Calculated properties

formula, space group, functional, electronic density of states N(E_F) with SO coupling [per eV per atom], E_coh (SOC) [eV per atom]
Ti2Hf2C3, "C2/m, no. 12", r²SCAN, 0.34, 7.27